DFT results

formula  space group  case  theory  remark  result
Se (selenium)  Cmcm, #63  (010)-oriented surface, t_film = 7.8 Å  GGA-PBEsol  -  mean nearest-neighbour distance 2.439 angstrom; slab thickness between the outermost nuclei 6.455 angstrom; minimum interatomic distance 2.350 angstrom
PdSn2  Fm-3m  neutral Pd-on-Sn antisite, 24-atom cell, Sn-rich  LDA  doubtful: it includes the strain energy of another functional's geometry  defect formation enthalpy ΔHf 1.78 eV
VRb2As2  Ibam, #72  tantalum atom occupying a vanadium lattice site, substitution level 1/6  HSE  -  computed widest gap in the density of states around EF 0.485 eV; computed ε(lowest unoccupied) − ε(highest occupied) 0.485 eV; net spin magnetization integrated over the cell 6 μB; maximum local spin moment 1.948 μB
In4CuLiP2S4  Pmn21, #31  -  r²SCAN  -  volume per atom 23.1 Å³/atom
Zn3Cd2SSe4  C2, #5  neutral zinc-on-cadmium antisite defect, 40-site supercell  HSE  -  computed widest gap in the density of states around EF 2.046 eV; computed ε(lowest unoccupied) − ε(highest occupied) 2.046 eV
Mo3N2  R-3c  (10-11) surface, 8.3 Å film  r²SCAN  -  electron work function 4.04 eV
MnAgIn2Se4  I-42m  -  MS-PBEl  -  N(E) within ~0.4 eV of EF 0.310 states/eV per atom; spin polarization near the Fermi level -27.98 %; maximum local spin moment 4.319 μB
LiNbO3-type ZnSnO3  R3c  -  r²SCAN  doubtful: it includes the strain energy of another functional's geometry  ΔHf -1.75 eV/atom
Nb4Ba5LiO15  R-3m, #166  -  HSE  -  ΔHf -2.95 eV/atom
ferroelectric LiNbO3  R3c  La substituting for Nb, 1 in 8  GGA-PBEsol  -  net spin magnetization integrated over the cell 2 μB; maximum local spin moment 0.467 μB
Ca3CuIn3Si2  P-62m  -  PET-OMat-S (machine-learned potential)  without LO-TO splitting  highest-frequency Γ mode without LO–TO splitting 251 cm-1
CuBaO4  P-1, #2  -  GGA-PBEsol  doubtful  hole effective mass (harmonic mean over directions) 2.707 m_e
Mg2Ir3Sb  -  (10-10) film, about 8 Å thick (on the ordered crystal's own axes), with Cd for the outermost Mg  HSEsol  -  N(E) within ~0.2 eV of EF 0.468 states/eV per atom
NbTi5C6  C2/m  (010) surface, 9.2 Å film  v2-sregTM  -  electron work function 3.81 eV
Ni2Fe3Mn (110) surface  P4mm, #99  t_film = 8.0 Å  BEEF-vdW  doubtful: it includes the strain energy of another functional's geometry  surface formation energy 1.98 J/m2
TaWS3Se  Cm  sheet, 3 layers  r²SCAN+SOC  -  N(E) within ~0.2 eV of EF 0.433 states/eV per atom